Calculated properties

- B2 zirconium cobalt: DFT (r2SCAN) spin contribution to the Zr magnetic moment 0.22 μB, spin contribution to the Co magnetic moment 1.50 μB